## Y2CO [R-3m], F substituting for O, 1 in 7
SevenNet-l3i5 (machine-learned potential) results
ΔE_sub: 0.0 eV

## ordered SrZr0.5Ti0.5O3 [#87], point defect Ca_Sr, site fraction 1/6
AM05 results
remark: doubtful: it includes the strain energy of another functional's geometry
ΔE_sub: 0.4 eV

## A15 V3Ir [Pm-3n], Fe substituting for Ir, 1 in 8
PET-OMat-S (machine-learned potential) results
ΔE_sub: 1.4 eV

## Bi2Ti4O11 (bismuth tetratitanate) [#12], point defect Si_Bi, site fraction 1/4
DFT-PBE results
ΔE_sub: -0.7 eV

## PbSnTe2 (lead tin telluride) [#123], point defect Sb_Te (next to 2 Pb and 4 Sn), site fraction 1/16
vdW-DF2 results
remark: doubtful: it includes the strain energy of another functional's geometry
ΔE_sub: 1.4 eV

## YGaAl4N6 [Cm], Si substituting for Al (site 2 of 4), 1 in 8
PET-MAD-S 1.6 (machine-learned potential) results
ΔE_sub: 1.2 eV

## GeSi2N4 [Pm], Se substituting for N (site 4 of 8), 1 in 16
DFT-PBEsol results
remark: doubtful
ΔE_sub: 5.5 eV

## CaCd2P2 (calcium cadmium phosphide) [#164], point defect Sn_P, site fraction 1/12
DFT (LDA) results
ΔE_sub: 1.6 eV

## PtSeTe [#8], point defect Br_Te (site 1 of 3), site fraction 1/9
DFT-PBEsol results
ΔE_sub: 0.4 eV

## ordered Sn1.5Ge1.5N4 [#44], point defect Bi_Ge (4-fold site), site fraction 1/6
DFT-PBE results
remark: doubtful: it includes the strain energy of another functional's geometry
ΔE_sub: 1.7 eV

## zinc-blende ZnS, point defect Se_S, site fraction 1/16
DFT-r2SCAN results
ΔE_sub: 0.4 eV

## TaMoSe4 [P-6m2], W substituting for Mo, under -0.75% of biaxial strain in the (0001) plane, 1 in 4
PET-OMAD-S (machine-learned potential) results
remark: doubtful: it includes the strain energy of another functional's geometry
ΔE_sub: 0.4 eV